With r²SCAN, we obtain for InTi4S8 (space group R-3m) a Fermi-level DOS projected onto In 5s orbitals (per eV per In atom) of 0.057, a Fermi-level DOS projected onto In 5p orbitals (per eV per In atom) of 0.039, a Fermi-level DOS projected onto Ti 3d orbitals (per eV per Ti atom) of 0.83 and a Fermi-level DOS projected onto S 3p orbitals (per eV per S atom) of 0.073.

Calculations on Zr2CuGe4 (space group Cmcm) with r²SCAN yield an ε2^inter(0.5 eV) of 38, an ε2^inter(0.75 eV) of 40, an ε2^inter(1 eV) of 40, an ε2^inter(1.25 eV) of 33, an ε2^inter(1.5 eV) of 30 and an ε2^inter(2 eV) of 26.

With r2SCAN+rVV10, we obtain for Cs4MgCl6 (space group R-3c) an electron DOS mass mde of 0.47 mₑ, an effective DOS Nc (T = 300 K) of 8.1e+18 per cm³, an energy of the next conduction band above the lowest one of 0.53 eV, an effective mass (holes) of 18 mₑ, an effective hole mass for density of states calculations of 22 mₑ and an effective density of states at the valence band edge at 300 K of 2.6e+21 per cm³.

Calculations on Ca3Hg2In (space group P4/mmm) with r²SCAN yield a reflectance dip wavelength of 490 nm and a reflectance at the dip minimum of 51 %.

Calculations on CaGe3Cl8 (space group Cm) with r2SCAN+rVV10 yield a calculated smallest valence-to-conduction band separation at the same k-point of 2.49 eV.

Calculations on Cs2CoSiO4 (space group Cmc21) with HSE yield a largest unsigned sphere-projected magnetic moment among cobalt sites of 2.48 μ_B.

With r²SCAN, we obtain for YScGa4 (space group F-43m) a reflectance dip wavelength of 620 nm and a reflectance at the dip minimum of 57 %.

Calculations on CuAsSe (space group P-3m1) with r²SCAN yield a Cu 3d orbital occupancy per atom of 9.7, an occupied Cu 3d band center relative to the Fermi level of -2.87 eV, an As 4s orbital occupancy per atom of 1.8, an occupied As 4s band center relative to the Fermi level of -11.64 eV, an As 4p orbital occupancy per atom of 3.3 and an occupied As 4p band center relative to the Fermi level of -4.26 eV.